With r²SCAN, we obtain for InMg in #12 a magnitude of the In quadrupole coupling constant of 177 MHz and a highest In NQR frequency of 29.4 MHz.